Calculated properties

* LiAgO [Cmmm]: HISS (remark: doubtful: the cell and its end members may not have kept one structure) mixing enthalpy with respect to P42/mnm Li2O and P42/mnm Ag2O -22.02 meV/atom
* RbK2Bi [Fm-3m]: DFT-HSE06 volume 42 Å^3/atom
* rock-salt zinc(II) oxide, -0.5% [111] uniaxial strain: DFT-r2SCAN calculated bandgap 1.6 eV; vs experiment: unstrained ZnO (P63mc): band gap 3.4 eV (0 K)
* Co2SnGe2 [P-3m1]: BLYP E_f 0.1 eV/atom
* cadmium sulphide [C2]: PET-OMat-S+D3(BJ) (machine-learned potential) highest phonon frequency at q = 0 for the cell used in the calculation 312.9 cm⁻¹
* indium(III) oxide [C2/m], -1.5% [100] uniaxial strain: PET-OMAD-S (machine-learned potential) strain energy 0.875 meV/atom, σ (uniaxial, tension positive) -1.510 GPa
* TiSiTa2C4 [P2/m], keeping the TiAlTa2C4 lattice: DFT-r2SCAN D(E) averaged from about 0.2 eV below to about 0.2 eV above EF 0.322 states/eV per atom
* HfMoSe2Te2 [P-6m2]: BEEF-vdW D(E) averaged from about 0.2 eV below to about 0.2 eV above EF 0.415 states/eV per atom
* molybdenum triboride [R-3m]: PET-OMat-S (machine-learned potential) lowest optical-branch frequency at the BZ center (negative for an imaginary mode) 242.3 cm⁻¹
* GaB3As3Sb [P3m1]: EV93 calculated direct gap Eg,dir 0.433 eV
* TiLi2 [P6/mmm], keeping the TiAg2 lattice: DFT-HSE06 D(E) averaged from about 0.2 eV below to about 0.2 eV above EF 0.512 states/eV per atom, average Fermi velocity 3.626 10⁵ m/s
* scandium tantalate [I-4m2]: SevenNet-l3i5 (machine-learned potential) compression modulus 173 GPa
* Al4NP3 [Amm2], pressurized to 4 GPa: WC volume 17 Å^3/atom
* LuScGe2O7 [C2]: DFT-r2SCAN electron effective mass m* 0.45 m_e
* ordered Cd0.5Hg0.5S [C2], (010) biaxial strain, ε = +2.4%: DFT-HSE06 calculated direct gap Eg,dir 1.651 eV
* RbNaAuBi [Ama2]: PBE0 calculated direct gap Eg,dir 1.728 eV
* dimanganese boride [I4/mcm], pressurized to 8 GPa: PET-OMat-S (machine-learned potential) lowest optical-branch frequency at the BZ center (negative for an imaginary mode) 234.8 cm⁻¹
* HfWO5 [Amm2]: DFT-HSE06 (remark: doubtful) electron effective mass m* 0.31 m_e
* BeTe [F-43m]: DFT-PBEsol calculated direct gap Eg,dir 3.593 eV; vs experiment: smallest direct gap 4.2 eV
* RhPtCu4 [P4/mmm]: DFT-HSE06 calculated bandgap 0.0 eV
* LiBa2NS [P4/mmm]: PET-OMat-S (machine-learned potential) lowest optical-branch frequency at the BZ center (negative for an imaginary mode) -28.30 cm⁻¹
* ordered In0.5Ga0.5Sb0.75As0.25 [P3m1]: DFT-r2SCAN (remark: without LO-TO splitting) highest optical phonon frequency at Γ 217 cm⁻¹
* Al2NP [Cm], -3% uniaxial strain along [100]: DFT-r2SCAN strain energy 9.931 meV/atom, σ (uniaxial, tension positive) -7.157 GPa
* GaAl2As2Bi [I-4m2], keeping the GaAl2As2Sb lattice: DFT-HSE06 calculated bandgap 1.2 eV